At the hybrid DFT (HSE06) level, Pd substituting for Ni in MoPt3Ni3 (P63/m) (1 in 12) shows an average DOS within approximately ±0.4 eV of the Fermi level of 0.523 states/eV per atom.

At the DFT (r2SCAN) level, a neutral Ti vacancy defect (Vac(Ti)) in tetragonal Ta2TiC2Si (I4mm) (30-atom host supercell) shows an average DOS within approximately ±0.4 eV of the Fermi level of 0.406 states/eV per atom.

According to hybrid DFT (HSE06), Ge replacing W (Ge(W)) in orthorhombic tungsten diphosphide (1 of 12 replaced) has an average DOS within approximately ±0.4 eV of the Fermi level of 0.182 states/eV per atom.

According to DFT-PBEsol, Si substituting for Sn (site 5 of 5) in Sn5Ge8C (Cm) (1 in 15) has an average DOS within approximately ±0.4 eV of the Fermi level of 0.112 states/eV per atom.

At the hybrid DFT (HSE06) level, monoclinic ZrNi2Si3 (C2/m) shows an average DOS within approximately ±0.4 eV of the Fermi level of 0.278 states/eV per atom.

At the r²SCAN+SOC level, In replacing Sn (In(Sn)) in hexagonal Au2Zn3Sn2 (P63/mmc) (1 of 12 replaced) shows an average DOS within approximately ±0.4 eV of the Fermi level of 0.290 states/eV per atom.

According to r²SCAN+SOC, a neutral Li-on-Al antisite in Li2PtAl (F-43m) (64-atom cell) (remark: doubtful) has an average DOS within approximately ±0.4 eV of the Fermi level of 0.319 states/eV per atom.

At the AM05 level, a neutral C vacancy (next to 4 Nb and 2 Ti) in Ti5Nb3C2N6 (Pm) (32-atom cell) shows an average DOS within approximately ±0.4 eV of the Fermi level of 0.407 states/eV per atom.

According to r²SCAN+SOC, a neutral Se vacancy in Nb4GaTe6Se2 (Imm2) (26-atom cell) (remark: doubtful: the average over energy may be far from the value at the Fermi level itself, and can even change the other way) has an average DOS within approximately ±0.4 eV of the Fermi level of 0.417 states/eV per atom.

At the GAM level, a neutral Cr vacancy defect (Vac(Cr)) (site 1 of 2) in trigonal Ta4Cr2C3 (P3m1) (36-atom host supercell) shows an average DOS within approximately ±0.4 eV of the Fermi level of 0.470 states/eV per atom.

At the HSE12s+SOC level, MgPdAuZn5 (C2/m) shows an average DOS within approximately ±0.4 eV of the Fermi level of 0.266 states/eV per atom.

At the DFT (r2SCAN) level, a neutral Al vacancy defect (Vac(Al)) (next to 4 Al, 4 Cu and 4 Pt) in tetragonal Pt3Cu2Al3 (P4mm) (32-atom host supercell) shows an average DOS within approximately ±0.4 eV of the Fermi level of 0.365 states/eV per atom.

At the HSE12s level, Cu replacing Cr (Cu(Cr)) in L12 CrPt3 (Pm-3m) (1 of 8 replaced) shows an average DOS within approximately ±0.4 eV of the Fermi level of 0.703 states/eV per atom, a DOS spin polarization near E_F of 15.33 % and a largest on-site spin moment of 3.606 Bohr magnetons.

According to TM, B1 zirconium carbide has an average DOS within approximately ±0.4 eV of the Fermi level of 0.156 states/eV per atom.

According to r²SCAN+rVV10, N replacing S (N(S)) in rhombohedral Pd3In2S2 (R-3m) (1 of 8 replaced) has an average DOS within approximately ±0.4 eV of the Fermi level of 0.392 states/eV per atom.

At the hybrid DFT (HSE06) level, monoclinic Sc2Ge3Te6 (Cm) shows an average DOS within approximately ±0.4 eV of the Fermi level of 0.151 states/eV per atom.

At the MVS level, monoclinic Zr4BN2 (P21/m) (remark: doubtful: the average over energy may be far from the value at the Fermi level itself, and can even change the other way) shows an average DOS within approximately ±0.4 eV of the Fermi level of 0.384 states/eV per atom.

According to hybrid DFT (HSE06), Pb replacing In (Pb(In)) (3-fold site) in rhombohedral indium(I) sulfide (R-3m) (1 of 16 replaced) has an average DOS within approximately ±0.4 eV of the Fermi level of 0.283 states/eV per atom.

According to hybrid DFT (HSE06), a neutral Co vacancy in Mg2Co3Ga (R-3m) (24-atom cell) has an average DOS within approximately ±0.4 eV of the Fermi level of 0.244 states/eV per atom, a DOS spin polarization near E_F of 8.80 %, a total spin moment m_s of the cell of 19.62 Bohr magnetons and a largest on-site spin moment of 1.944 Bohr magnetons.

At the r²SCAN+SOC level, orthorhombic Hf5NbPd4Al6 (Amm2) shows an average DOS within approximately ±0.4 eV of the Fermi level of 0.534 states/eV per atom.

According to r²SCAN+SOC, K substituting for Ti in C15 TiCo2 (Fd-3m) (1 in 8) has an average DOS within approximately ±0.4 eV of the Fermi level of 1.284 states/eV per atom.

According to DFT-PBEsol, CaIr2Sn2 (Cmme) has an average DOS within approximately ±0.4 eV of the Fermi level of 0.470 states/eV per atom.

At the r²SCAN+D3(BJ)+SOC level, neutral antisite Au on the Ir sublattice (Au(Ir)) in orthorhombic Sr2IrAuIn4 (Amm2) (32-atom host supercell) shows an average DOS within approximately ±0.4 eV of the Fermi level of 0.431 states/eV per atom.

At the r²SCAN+SOC level, a neutral Ba vacancy defect (Vac(Ba)) (13-fold site) in tetragonal Ba2S (P4/nmm) (24-atom host supercell) shows an average DOS within approximately ±0.4 eV of the Fermi level of 0.805 states/eV per atom.

According to DFT-PBEsol, tetragonal HfCo4Al3 (P4/mmm) has an average DOS within approximately ±0.4 eV of the Fermi level of 0.589 states/eV per atom, a DOS spin polarization near E_F of 11.85 % and a largest on-site spin moment of 0.205 Bohr magnetons.

At the HSE06+D3(BJ) level, Hf3TiSe4Te4 (P3m1) shows an average DOS within approximately ±0.4 eV of the Fermi level of 0.212 states/eV per atom.

At the r²SCAN+SOC level, orthorhombic Hf5TaRu6 (Immm) shows an average DOS within approximately ±0.4 eV of the Fermi level of 0.419 states/eV per atom.

At the DFT (r2SCAN) level, Nb substituting for Hf (site 2 of 2) in Hf2Zr2WC5 (R3m) (1 in 6) (remark: doubtful: the cells may differ in a second way, such as a distortion that only some of them made, so their differences needn't come from the stated change) shows an average DOS within approximately ±0.4 eV of the Fermi level of 0.171 states/eV per atom.

At the vdW-DF2 level, Ti replacing Sc (Ti(Sc)) in tetragonal Sc2Pt9Ni (P4/mmm) (1 of 4 replaced) shows an average DOS within approximately ±0.4 eV of the Fermi level of 0.948 states/eV per atom.

At the r²SCAN-L level, a neutral Sc vacancy defect (Vac(Sc)) (next to 4 Pt and 4 Ru) in trigonal Sc3Ru2Pt (P-3m1) (36-atom host supercell) shows an average DOS within approximately ±0.4 eV of the Fermi level of 0.511 states/eV per atom.

At the MGGAC level, Ti substituting for Sn in L12 Ni3Sn (Pm-3m) (25% Ti) shows an average DOS within approximately ±0.4 eV of the Fermi level of 0.698 states/eV per atom.

According to hybrid DFT (HSE06), neutral antisite Ga on the Sn sublattice (Ga(Sn)) in tetragonal Ga6AlSn (P4/mmm) (32-atom host supercell) has an average DOS within approximately ±0.4 eV of the Fermi level of 0.426 states/eV per atom.